Calculated properties

Calculations on F6 Li1 Sr1 Zn1 in P312, trigonal with HSE06 yield an electronic density of states near the Fermi level (within about 0.2 eV) of 0.893 states/eV per atom. With PBEsol, we obtain for zirconia in Pbcn, orthorhombic an orientationally averaged effective hole mass (harmonic average) of 1.994 m_e, a polycrystalline shear modulus in the Voigt-Reuss-Hill approximation of 48.93 GPa, an E_VRH of 128.3 GPa, a Poisson's ratio (Voigt–Reuss–Hill average) of 0.311, a longitudinal acoustic velocity (polycrystalline average) of 5.659 km/s and a polycrystalline shear wave velocity of 2.963 km/s. As measured, ZrO2 (monoclinic, P21/c) has a shear modulus of 96.3 GPa (polycrystal, 298 K). As measured, ZrO2 (phase not stated) has a Young's modulus of 200 GPa (structural ceramic), a Poisson's ratio of 0.31 (ceramic, sintered), a longitudinal speed of sound of 7020 m/s (ceramic, sample density 5.70 g/cm3) and a transverse speed of sound of 3660 m/s (ceramic, sample density 5.70 g/cm3). With r2SCAN+D3(BJ), we obtain for a nanosheet of Hf1 S6 Sn2 in P-31m, trigonal (3-layer stack) a cleavage energy Ecl of 0.30 J m⁻². Calculations on the (010) surface of Ag2Cu3In in Cm (6.1 Å film) with r2SCAN yield a work function Φ of 4.22 eV. With PET-OMat-S (machine-learned potential), we obtain for In7 Mg2 in P-31m, trigonal a C44 of 8.12 GPa, a Poisson's ratio (Voigt–Reuss–Hill average) of 0.385, a longitudinal acoustic velocity (polycrystalline average) of 2.757 km/s, a polycrystalline shear wave velocity of 1.194 km/s and a Debye temperature from elastic wave velocities of 135.5 K. With HSE12, we obtain for neutral antisite Se on the Te sublattice (Se_Te) in a sheet of Bi1 Cu1 Se1 Te1 (supercell of 32 atoms) an E_vac − E_CBM of 4.55 eV. With HSE06, we obtain for Cu1 S3 Se1 Sn2 in R-3m, rhombohedral an electronic density of states near the Fermi level (within about 0.4 eV) of 0.314 states/eV per atom. Calculations on Gd incorporated on the Sr sublattice (Gd_Sr) in cubic perovskite strontium titanate (substitution level 1/8) with r2SCAN (remark: doubtful) yield a total magnetization of the cell of 6.804 Bohr magnetons and a maximum local spin moment of 6.740 Bohr magnetons. With r2SCAN, we obtain for Li incorporated on the Mo sublattice (Li_Mo) in 2H-molybdenum disulfide (substitution level 1/8) (remark: doubtful: it includes the strain energy of another functional's geometry) a substitution energy E_sub of 4.56 eV. Calculations on a film, in (100) orientation, of Ge1 Hf1 Te1 (thickness ≈ 10 Å, Si substituted for the outermost Ge) with HSEsol+SOC yield an electronic density of states near the Fermi level (within about 0.2 eV) of 0.245 states/eV per atom. Calculations on LaPt3Cu2 in P6/mmm with r2SCAN yield an electronic density of states near the Fermi level (within about 0.4 eV) of 0.466 states/eV per atom. With PBEsol, we obtain for In2PBi in I-42d an E_form of -0.04 eV/atom. Calculations on Au1 Hf3 N1 in Pm-3m, cubic with HSE06 yield a K0 of 185 GPa. Calculations on Si incorporated on the Al sublattice (Si_Al) (site 1 of 2) in Al2 Mo3 W3 in Pmm2, orthorhombic (substitution level 1/8) with SG4 (remark: doubtful: it includes the strain energy of another functional's geometry) yield a substitution energy E_sub of -0.53 eV. With HSE06, we obtain for Ru3 V2 Zr1 in P4/mmm, tetragonal a computed E_gap of 0.00 eV. With HSE06, we obtain for Ni3 Pt2 in I4/mmm, tetragonal an electronic density of states near the Fermi level (within about 0.2 eV) of 0.377 states/eV per atom, a spin polarisation near the Fermi level of -29.98 % and a maximum local spin moment of 1.186 Bohr magnetons.